First-principles data

tetragonal Hg2MnS3 [I-4m2, #119], Tl dopant on a Hg site (Tl_Hg), sublattice concentration 1/8
functional: DFT-PBEsol
substitutional energy: 0.36 eV

HfZr4N5 [C2/m], C substituting for N (site 2 of 3), 1 in 15
functional: DFT-PBEsol
substitutional energy: 1.80 eV

Ba3SrNb2O9 [P-3m1], La substituting for Ba (12-fold site), 1 in 6
functional: WC
remark: doubtful: it includes the strain energy of another functional's geometry
substitutional energy: 0.39 eV

cubic Ag4Br3Cl [Pm-3m, #221], Li dopant on an Ag site (Li_Ag) (next to 4 Br and 2 Cl), sublattice concentration 1/16
functional: DFT-PBE
remark: doubtful
substitutional energy: -2.46 eV

Al2AsP [P-4m2], Ge substituting for P, 1 in 8
functional: DFT-PBE
remark: doubtful: it includes the strain energy of another functional's geometry
substitutional energy: 2.23 eV

triclinic GeSi6 [P1, #1], Sb dopant on a Ge site (Sb_Ge) (site 1 of 2), sublattice concentration 1/4
functional: DFT-PBE
remark: doubtful: it includes the strain energy of another functional's geometry
substitutional energy: 0.98 eV

MgSnN2 [P-6m2], S substituting for N (next to 3 Mg and 2 Sn), 1 in 16
functional: PET-OMat-S (machine-learned potential)
substitutional energy: -0.34 eV

Ge2Sn3 [C2/m], As substituting for Ge (site 1 of 2), 1 in 12
functional: DFT-PBEsol
substitutional energy: 0.24 eV

Mo2S3Se [P-6m2], Nb substituting for Mo (site 1 of 3), 1 in 12
functional: PBE+D3(BJ)
substitutional energy: -0.42 eV

rhombohedral MnPbI4 [R-3m, #166], Cl dopant on an I site (Cl_I) (next to 3 Mn), sublattice concentration 1/16
functional: DFT (LDA)
remark: doubtful: it includes the strain energy of another functional's geometry
substitutional energy: -0.42 eV

rhombohedral NbTiC2 [R-3m, #166], W dopant on a Ti site (W_Ti), sublattice concentration 1/7
functional: LAK
remark: doubtful: it includes the strain energy of another functional's geometry
substitutional energy: 2.18 eV

tetragonal AlLaSi [I41md, #109], Pb dopant on a Si site (Pb_Si), sublattice concentration 1/10
functional: DFT-PBE
remark: doubtful: it includes the strain energy of another functional's geometry
substitutional energy: 1.14 eV

orthorhombic InSc2N3 [Immm, #71], Al dopant on a Sc site (Al_Sc), sublattice concentration 1/10
functional: DFT (LDA)
remark: doubtful: it includes the strain energy of another functional's geometry
substitutional energy: 2.24 eV

SnGeSiN4 [Pm], Ga substituting for Sn (site 1 of 2), 1 in 4
functional: PET-OMat-S+D3(BJ) (machine-learned potential)
substitutional energy: -0.79 eV

cubic Ni20Mg3B6 [Fm-3m, #225], Pt dopant on a Ni site (Pt_Ni) (14-fold site), sublattice concentration 1/20
functional: DFT-r2SCAN
remark: doubtful: it includes the strain energy of another functional's geometry
substitutional energy: -0.26 eV

monoclinic Ga5P2As3 [Cm, #8], Al dopant on a Ga site (Al_Ga) (site 1 of 5), sublattice concentration 1/15
functional: DFT-PBEsol
remark: doubtful
substitutional energy: -0.31 eV

rhombohedral GaIn3S6 [R3, #146], Hg dopant on an In site (Hg_In) (site 3 of 3), sublattice concentration 1/9
functional: DFT (LDA)
remark: doubtful: it includes the strain energy of another functional's geometry
substitutional energy: 2.19 eV

orthorhombic AuBr [Fddd, #70], Se dopant on a Br site (Se_Br), doped at 1 in 16, biaxially strained by +2% in the (110) plane
functional: PET-OMat-S (machine-learned potential)
substitutional energy: 0.94 eV

orthorhombic Mo2WTaSe8 [Pmm2, #25], I dopant on a Se site (I_Se) (next to 1 Mo and 2 W), sublattice concentration 1/16
functional: r2SCAN+rVV10
remark: doubtful: it includes the strain energy of another functional's geometry
substitutional energy: 1.07 eV

monoclinic In2RbCsTe4 [C2, #5], Se dopant on a Te site (Se_Te) (site 2 of 2), sublattice concentration 1/16
functional: r2SCAN+D3(BJ)-ATM
remark: doubtful: it includes the strain energy of another functional's geometry
substitutional energy: -0.40 eV

trigonal Al3GaIn2N6 [P3m1, #156], Se dopant on a N site (Se_N) (site 6 of 6), sublattice concentration 1/18
functional: MACE-MPA-0+D3(BJ) (machine-learned potential)
substitutional energy: 1.34 eV

InGaPAs [P3m1], Hg substituting for In (next to 3 As and 1 P), 1 in 8
functional: DFT-PBE
remark: doubtful: it includes the strain energy of another functional's geometry
substitutional energy: 1.05 eV

Al2InGaP3As [Cm], Mg substituting for Al (next to 2 As and 2 P), 1 in 12
functional: DFT-PBE
remark: doubtful
substitutional energy: 1.04 eV

orthorhombic AlGa2NAs2 [Imm2, #44], Te dopant on an As site (Te_As) (next to 4 Ga), sublattice concentration 1/10
functional: DFT (LDA)
remark: doubtful: it includes the strain energy of another functional's geometry
substitutional energy: 0.80 eV

TiP-type HfP, S dopant on a P site (S_P) (site 2 of 2), sublattice concentration 1/16
functional: DFT-r2SCAN
substitutional energy: 0.01 eV

orthorhombic ReMoS2Te2 [Imm2, #44], Cl dopant on a S site (Cl_S) (next to 2 Mo and 1 Re), sublattice concentration 1/8
functional: DFT-PBE
remark: doubtful: it includes the strain energy of another functional's geometry
substitutional energy: 0.64 eV

tetragonal Al2In2Na3K [P-4m2, #115], Pb dopant on an In site (Pb_In) (site 2 of 2), sublattice concentration 1/8
functional: PET-OMat-S (machine-learned potential)
substitutional energy: -0.13 eV

Ti4S4TeSe3, Cl dopant on a Se site (Cl_Se) in a sheet, sublattice concentration 1/9
functional: DFT-PBEsol
substitutional energy: -0.87 eV

monoclinic Ge5Si [P21, #4], Mn dopant on a Si site (Mn_Si), sublattice concentration 1/4
functional: DFT-r2SCAN
remark: doubtful: it includes the strain energy of another functional's geometry
substitutional energy: 1.34 eV

monoclinic Li6Cl5Br [P2/m, #10], F dopant on a Cl site (F_Cl) (site 2 of 3), sublattice concentration 1/10
functional: PW91
remark: doubtful: it includes the strain energy of another functional's geometry
substitutional energy: -1.54 eV

Cu3TeS3Cl [R3m], Br substituting for Cl, 1 in 4
functional: DFT (LDA)
substitutional energy: 0.30 eV

coesite (SiO2) [C2/c, #15], Sb dopant on a Si site (Sb_Si) (site 2 of 2), sublattice concentration 1/8
functional: SevenNet-0 (machine-learned potential)
substitutional energy: 5.80 eV